DFT results

According to optB88-vdW//rev-vdW-DF2, the reaction AlHF* → AlH* + F* on Al-terminated Al3Ta(110) (remark: this method puts whole depositions too far uphill) has a ΔEr (each adsorbed species calculated separately) of 0.61 eV.
At the optB88-vdW//r2SCAN+rVV10 level, the reaction SiH3(nBu) → SiH2(nBu)* + H* (SiH3(nBu) = butylsilane) on bare TiN(100) (1.16 nm² cell) (remark: not checked against measurements) shows an E(adsorbed products) − E(separated reactants) of -0.51 eV.
At the rev-vdW-DF2//r2SCAN+rVV10 level, the reaction O-[C3H9Si]* + Ir(acac)3 → O-Ir(acac)2* + [C3H9Si]acac (Ir(acac)3 = tris(acetylacetonato)iridium) at a full inhibitor layer of (dimethylamino)trimethylsilane (bound by SiMe3(NMe2) + H* → SiC3H9* + C2H7N; 2.8 per nm²), less one molecule per cell, on amorphous SiO2 with 4.1×10¹⁴ OH/cm² (cell footprint 1.45 nm²) (remark: not checked against measurements; one patch of a glass that a learned potential made; the slab has a lower form) shows an E(adsorbed products) − E(separated reactants) of 1.93 eV and a net reaction energy with reactants and products at infinite separation of 2.38 eV.
At the r2SCAN+rVV10//rev-vdW-DF2 level, the elementary step SiClCH3* → CH3* + SiCl* over the Si termination of C49-TiSi2(021) indexed with a < c < b (remark: not checked against measurements) shows a ΔEr (each adsorbed species calculated separately) of -0.48 eV.
At the r2SCAN+rVV10//rev-vdW-DF2 level, cleavage of hydrogen from surface-bound W(OH), with WO and H both staying adsorbed, on tetragonal WSi2(112) terminated by silicon (remark: this method puts whole depositions too far uphill) shows a ΔEr (each adsorbed species calculated separately) of -0.42 eV.
At the rev-vdW-DF2 level, the reaction Ru(CH3C(CH)C(CH2)CH3)* → Ru* + CH3C(CH)C(CH2)CH3* on Ru(10-11) (remark: this method puts whole depositions too far uphill) shows a ΔEr (each adsorbed species calculated separately) of -0.29 eV.
According to rev-vdW-DF2, the elementary step cyclo[CH(O)CH2CH2CHCHCH2CH2CH]* + O* -> cyclo[C(O)CH2CH2CHCHCH2CH2CH]* + OH* on the Cu(111) surface (remark: not checked against measurements) has a ΔEr (each adsorbed species calculated separately) of -0.85 eV.
According to rev-vdW-DF2, surface decomposition of AlH3I* to AlH2I* + H* on the Al termination of θ-CuAl2(001) (remark: this method puts whole depositions too far uphill) has a ΔEr (each adsorbed species calculated separately) of 0.32 eV.
At the ωB97M-V//r2SCAN+rVV10 level, the reaction H* + H* → H2(g) (recombinative desorption; both atoms leave one Si atom) with both atoms from the first of two neighbouring top atoms that aren't dimerised (SiH-H and SiH-H) on H-covered Si(001)-2×1, strained by −3.0% in its plane (2.22 nm² cell) (remark: not checked against measurements) shows an E_rxn to fully separated products of 1.79 eV, an E_rxn, adsorbed final state, no desorption of 1.73 eV and a product desorption energy of 0.06 eV.
At the r2SCAN+rVV10 level, the reaction C=C + HF → C(F)-CH of one molecule with one C=C bond in hydrogenated amorphous carbon with 36 atomic percent hydrogen (simulated as C96H54) (at one 1.34 Å bond picked for a low transition state, with the attacked C bonded to 3 C, and the double bond's other C to 1 H and 2 C at angles of 116° and 128° to the bond) (remark: this method missed its lab check on reaction energies; the glass is a bond-switching model) shows an energy of the product minus that of the free molecule plus the empty glass of -0.85 eV.
According to r2SCAN+rVV10//rev-vdW-DF2, the reaction AlH(CH3)2F* + RuF4* → Al(CH3)2F* + RuHF4* on Al-terminated RuAl(100) (remark: this method puts whole depositions too far uphill) has a ΔEr (each adsorbed species calculated separately) of 0.62 eV.
At the rev-vdW-DF2//r2SCAN+rVV10 level, the reaction N-H* + Ru(EtCp)2 → N-Ru(EtCp)* + EtCpH (Ru(EtCp)2 = bis(ethylcyclopentadienyl)ruthenium) at a full inhibitor layer of methanesulfonic acid (bound by MeSO3H + NH2* → CH3SO3* + NH3; 3.4 per nm²) on amorphous Si3N4, surface groups: 4.3 NH2/nm² + 4.3 NH/nm² (cell footprint 1.16 nm²) (remark: not checked against measurements; its edge-sharing tetrahedra may be unusually reactive; one patch of a glass that a learned potential made; the slab has a lower form) shows an E(adsorbed products) − E(separated reactants) of 2.89 eV and a net reaction energy with reactants and products at infinite separation of 3.16 eV.
According to r2SCAN+rVV10//rev-vdW-DF2, the reaction MoONCl3* → MoONCl2* + Cl* on Mo/N-terminated β-Mo2N(001) (remark: this method puts whole depositions too far uphill) has a ΔEr (each adsorbed species calculated separately) of -1.61 eV.
According to optB88-vdW//rev-vdW-DF2, the elementary step Rh(CH3)(CO)2* + H* → Rh(CO)2* + CH4* on Al/Rh-terminated RhAl(110) (remark: this method puts whole depositions too far uphill) has a ΔEr (each adsorbed species calculated separately) of -0.62 eV.
At the r2SCAN+rVV10 level, the reaction Si-O + H2 → Si-H + H-O of one molecule with one Si-O bond in phosphosilicate glass (PSG) with P:Si = 1:8 (Si32P4O74 model) (single typical site: bond length 1.62 Å, Si under attack with 4 O neighbors, departing O with 2 Si neighbors and a bond angle of 148°) (remark: this method missed its lab check on reaction energies; the glass is a bond-switching model) shows an energy of the product minus that of the free molecule plus the empty glass of 1.45 eV.
According to rev-vdW-DF2, scission of chemisorbed SiBr into Br and Si adatoms on Si-terminated Mo3Si(110) (remark: not checked against measurements) has a ΔEr (each adsorbed species calculated separately) of -0.27 eV.
According to rev-vdW-DF2, SiHN(C(CH3)(NCH3))(CH3)* → Me-amd* + SiH* on the Rh(111) surface (Me-amd: N,N'-dimethylacetamidinate) (remark: not checked against measurements) has a ΔEr (each adsorbed species calculated separately) of -0.10 eV.
According to optB88-vdW//rev-vdW-DF2, the bond scission of adsorbed CH3CHCHC that gives CH2CHCHC* and H* on iridium (111) (remark: not checked against measurements) has a ΔEr (each adsorbed species calculated separately) of -0.13 eV.
According to rev-vdW-DF2, the reaction HCOOH* + I* → HCOO* + HI* on Mo(321) (remark: not checked against measurements) has a ΔEr (each adsorbed species calculated separately) of 1.07 eV.
At the r2SCAN+rVV10//rev-vdW-DF2 level, the reaction OH* → H* + O* on Co/Si-terminated CoSi(100) precovered with 15.4 Si per nm² (1.17 nm² cell) (remark: not checked against measurements; the surface itself rearranges; the layer rearranges into a higher form than its reference, and a lower one may exist; the slab's lower magnetic state isn't used) shows a ΔEr (each adsorbed species calculated separately) of -0.73 eV.
At the r2SCAN+rVV10//rev-vdW-DF2 level, the reaction Al(N(CH3)2)3* + TiF4* → Al(N(CH3)2)3F* + TiF3* on Al-terminated γ-TiAl(110) (remark: this method puts whole depositions too far uphill; the energy of spin polarization is rev-vdW-DF2's; the slab's lower magnetic state isn't used) shows a ΔEr (each adsorbed species calculated separately) of 0.75 eV.
According to r2SCAN+rVV10//rev-vdW-DF2, the surface step CH3N(C)CHCN(CH2)CH3* + O* → CH3N(C)CHCN(CH)CH3* + OH* on the (0001) face of cobalt (remark: not checked against measurements; its magnetic state may differ from rev-vdW-DF2's) has a ΔEr (each adsorbed species calculated separately) of 0.06 eV.
According to r2SCAN+rVV10, the reaction [C2H3O2]* + Ru(tmm)(CO)3 → [C2H3O2]Ru(tmm)(CO)2* + CO (Ru(tmm)(CO)3 = tricarbonyl(trimethylenemethane)ruthenium) at a full inhibitor layer of acetic acid (bound by AcOH + OH* → C2H3O2* + H2O; 3.9 per nm²), less one molecule per cell, on amorphous Ta2O5 with 4.7 OH per nm² (1.27 nm² cell) (remark: not checked against measurements; one patch of a glass that a learned potential made; the slab has a lower form) has an E(adsorbed products) − E(separated reactants) of 0.37 eV and a net reaction energy with reactants and products at infinite separation of 0.62 eV.
According to r2SCAN+rVV10//rev-vdW-DF2, splitting of chemisorbed NbI3 into adsorbed NbI2 and an iodine adatom on Si-terminated NbSi2(10-12) (remark: this method puts whole depositions too far uphill; the surface itself rearranges) has a ΔEr (each adsorbed species calculated separately) of -0.14 eV.